Calculated properties

Within WC, a sheet of WSe2 is found to have an electron effective mass of 0.33 electron masses.

Within PBE+rVV10L, Hf1 O6 Sr2 Ti1 [Amm2] is found to have a hole mass (harmonic mean over directions) of 1.374 m_e.

Ge1 Si1 [C2/c] was studied in HSE (remark: doubtful: it includes the strain energy of another functional's geometry), where its energy relative to the Pmma order equals -3.763 meV/atom.

Within PET-MAD-S 1.6 (machine-learned potential), Ca1 Se1 Te1 Zn1 [R3m] (at p = 3 GPa) is found to have a volume of 23.8 Å³ per atom.

Bi1 K1 Nb2 O6 [Fm3̄m] was studied in GGA-PBE, where its density of states within about 0.2 eV of the Fermi level equals 0.374 states/eV per atom.

Ga2 In1 N3 [I4̄m2] ([001] axis strained by +2%, remaining dimensions unchanged) was studied in PET-OMat-S (machine-learned potential), where its energy relative to the unstrained cell equals 3.553 meV/atom and its uniaxial stress, positive in tension equals 4.300 GPa.

Within GGA-PBE, Ge1 Hf1 O8 Zr2 [P4̄m2] is found to have a hole mass (harmonic mean over directions) of 1.432 m_e.

Within GGA-PBE, H1 Ni2 [R3̄m] (uniaxial strain ∥ [0001]: +0.5%) is found to have a mean transverse strain of -0.148 %.

Within r²SCAN, Co3 Cr3 Ir2 [P6̄m2] ((0001)-plane biaxial strain: +1.6%, cell clamped out of plane) is found to have a density of states within about 0.2 eV of the Fermi level of 1.061 states/eV per atom, an energy relative to the unstrained cell of 13.06 meV/atom and a mean in-plane stress, positive in tension of 10.67 GPa.

Ti3VSi4 [Pmmm] (+3% biaxial strain in the (010) plane) was studied in WC (remark: doubtful: the average over energy may be far from the value at the Fermi level itself, and can even change the other way), where its density of states within about 0.2 eV of the Fermi level equals 0.721 states/eV per atom.

Within GGA-PBEsol, Cl1 Cu2 N1 [C2] (at the lattice parameters of Cu₂NBr) (remark: doubtful) is found to have a density of states within about 0.2 eV of the Fermi level of 0.270 states/eV per atom.

Within GGA-PBEsol, Al1 Ga2 N3 [P3m1] is found to have a lowest optical phonon at the zone centre (negative if imaginary) of 121.5 cm⁻¹.